DFT results

Calculations on a C atom (in C3H5O2; bonded to 3 H and C) of reacted EtCOOH (split into C3H5O2 (on Si) and H (on O)) on dried a-SiO2 slab with a free OH coverage of 1.4 nm⁻² and strained Si exposed at the surface (adsorbate coverage of 0.69 per nm²) with HSE06 ΔSCF on r2SCAN+rVV10 geometries (remark: not checked against measurements; one small patch, and a learned potential made the glass; the surface is metastable, as it has a lower form; other products may be lower) yield a core-level C 1s binding-energy shift (relative to C bonded to 3 H and C in gaseous EtCOOH) of 0.26 eV.